DFT-PBE predicts that cubic titanium dichloride [#225] has a maximum atom-resolved spin moment of 1.636 μ_B.
WC predicts that cubic TiNiGe [#216] (in the TiNiSb lattice) has a maximum atom-resolved spin moment of 0.000 μ_B.
RPBE gives cubic perovskite potassium vanadium trifluoride (remark: not the ground state) a maximum atom-resolved spin moment of 2.759 μ_B.